DFT-LDA run on fcc In finished: density of states within about 0.2 eV of the Fermi level = 0.451 states/eV per atom, mean Fermi velocity = 14.67 10⁵ m/s, elastic constant C11 = 49.55 GPa, elastic constant C12 = 52.23 GPa, elastic constant C44 = 10.26 GPa
DFT-LDA run on Sn2HgPb2Te5 (P4mm) (remark: doubtful: the k-mesh, or the interpolation on it, may be too coarse) finished: density of states within about 0.2 eV of the Fermi level = 0.327 states/eV per atom
DFT (PBEsol) run on GaCuS2 (P3m1), biaxially strained by -2% in the (0001) plane finished: density of states within about 0.2 eV of the Fermi level = 0.102 states/eV per atom, energy relative to the unstrained cell = 7.495 meV/atom, mean in-plane stress, positive in tension = -3.183 GPa
DFT-LDA run on InAg3 (P-3m1), ε_biax = +2.4% in the (0001) plane, all other strains zero finished: density of states within about 0.2 eV of the Fermi level = 0.288 states/eV per atom, energy relative to the unstrained cell = 15.04 meV/atom, mean in-plane stress, positive in tension = 5.133 GPa
DFT (PBEsol) run on NbTi2Zr2N5 (C2/m), biaxially strained by -1% in the (001) plane finished: density of states within about 0.2 eV of the Fermi level = 0.379 states/eV per atom, energy relative to the unstrained cell = 3.813 meV/atom, mean in-plane stress, positive in tension = -5.738 GPa
DFT (PBE) run on SnCuAl2 (C2/m), P = 0.5 GPa finished: density of states within about 0.2 eV of the Fermi level = 0.408 states/eV per atom, mean Fermi velocity = 10.48 10⁵ m/s
DFT (r2SCAN) run on ε-FeSi-type NiSi finished: density of states within about 0.2 eV of the Fermi level = 0.310 states/eV per atom
DFT-LDA run on MoTaS2Se2 (P3m1) finished: density of states within about 0.2 eV of the Fermi level = 0.437 states/eV per atom
rSCAN run on W2TaN3 (P-6m2) finished: density of states within about 0.2 eV of the Fermi level = 0.386 states/eV per atom
rVV10 run on Pb2NbScF6 (Amm2) (remark: doubtful) finished: density of states within about 0.2 eV of the Fermi level = 0.477 states/eV per atom
DFT (PBE) run on NiCo2Fe3 (Cmmm), biaxially strained by +3% in the (001) plane finished: density of states within about 0.2 eV of the Fermi level = 1.150 states/eV per atom, spin polarisation near the Fermi level = -73.78 %, largest spin moment on one atom = 2.765 μB, energy relative to the unstrained cell = 2.811 meV/atom, mean in-plane stress, positive in tension = 1.023 GPa
AM05 run on α-WP2, +2.4% uniaxial deformation along [001] finished: density of states within about 0.2 eV of the Fermi level = 0.256 states/eV per atom
DFT (r2SCAN) run on WGeSi (I4mm) finished: density of states within about 0.2 eV of the Fermi level = 0.096 states/eV per atom
DFT (PBE) run on rock-salt TaC (Fm-3m), +1.5% uniaxial strain along [001] finished: density of states within about 0.2 eV of the Fermi level = 0.321 states/eV per atom, mean Fermi velocity = 9.499 10⁵ m/s, energy relative to the unstrained cell = 5.648 meV/atom, uniaxial stress, positive in tension = 10.51 GPa
AM05 run on Ru2TaTi (P4/mmm) (remark: doubtful: the average over energy may be far from the value at the Fermi level itself, and can even change the other way) finished: density of states within about 0.2 eV of the Fermi level = 0.808 states/eV per atom
optB88-vdW run on AlPSe2Te2, isolated sheet, lattice parameters set to AlVSe2Te2 values finished: density of states within about 0.2 eV of the Fermi level = 0.495 states/eV per atom
DFT (PBEsol) run on SiIrGe (P63/mmc) finished: density of states within about 0.2 eV of the Fermi level = 0.756 states/eV per atom
DFT (r2SCAN) run on Nb2TaHf2C5 (C2/m), +2.25% [100]/[010] shear strain finished: density of states within about 0.2 eV of the Fermi level = 0.304 states/eV per atom, energy relative to the unstrained cell = 4.449 meV/atom, shear stress = 5.468 GPa
DFT (r2SCAN) run on K3Ba (Fm-3m) finished: density of states within about 0.2 eV of the Fermi level = 1.108 states/eV per atom
DFT (PBEsol) run on CdSiAs2 (R3m), biaxially strained by +2.4% in the (0001) plane finished: density of states within about 0.2 eV of the Fermi level = 0.267 states/eV per atom, energy relative to the unstrained cell = 8.961 meV/atom, mean in-plane stress, positive in tension = 2.454 GPa
vdW-DF-cx run on SnGeSe4 (P2/m), biaxially strained by +3% in the (100) plane finished: density of states within about 0.2 eV of the Fermi level = 0.253 states/eV per atom
SCAN run on NiAgSrAs2 (I-4m2), biaxially strained by -1% in the (001) plane finished: density of states within about 0.2 eV of the Fermi level = 0.377 states/eV per atom
DFT (r2SCAN) run on NiPtCoMn (Pmmm) finished: density of states within about 0.2 eV of the Fermi level = 0.540 states/eV per atom, spin polarisation near the Fermi level = -34.69 %, largest spin moment on one atom = 3.711 μB
DFT (PBE) run on Sr2VNbO6 (P4/mmm), -1.5% biaxial strain in the (001) plane finished: density of states within about 0.2 eV of the Fermi level = 0.308 states/eV per atom, spin polarisation near the Fermi level = 50.26 %, largest spin moment on one atom = 1.167 μB, energy relative to the unstrained cell = 5.965 meV/atom, mean in-plane stress, positive in tension = -4.974 GPa